DFT results

| Crystal | Space group | Theory | Result |
|---|---|---|---|
| triclinic Mo4O15Sm2 | P-1 | DFT (r2SCAN) | dNN(Mo–O) 1.72 Å; dNN(Sm–O) 2.31 Å |
| C13H19N5O3 | P-1 | r²SCAN+rVV10 | dNN(H–N) 1.03 Å; dNN(C–H) 1.08 Å; dNN(C–O) 1.22 Å; dNN(C–N) 1.31 Å |
| cubic Cl6Hg2TlU | Fm-3m | r²SCAN+U | dNN(U–Cl) 2.53 Å; dNN(Tl–Cl) 3.17 Å; dNN(Hg–Cl) 4.05 Å |
| monoclinic B3H16Li3N2 | P2_1 | DFT (r2SCAN) | dNN(N–H) 1.02 Å; dNN(B–H) 1.21 Å; dNN(Li–H) 1.92 Å |
| monoclinic Ag2Rb2Te4U | C2/m | r²SCAN+rVV10 | dNN(Ag–Te) 2.81 Å; dNN(U–Te) 3.07 Å; dNN(Rb–Te) 3.62 Å |
| Sc2IrPt3Si4 | P-4m2 | DFT (r2SCAN) | dNN(Pt–Si) 2.34 Å; dNN(Ir–Si) 2.43 Å; dNN(Sc–Si) 2.98 Å |
| tetragonal AlAuFe2 | P4mm | DFT (r2SCAN) | Fe–Fe nearest-neighbor distance 2.47 Å; dNN(Fe–Al) 2.57 Å; dNN(Au–Al) 2.70 Å |
| orthorhombic Al3Pd2Ti3 | Immm | DFT (r2SCAN) | dNN(Pd–Al) 2.65 Å; dNN(Ti–Pd) 2.71 Å; Ti–Ti nearest-neighbor distance 2.79 Å; dNN(Ti–Al) 2.80 Å |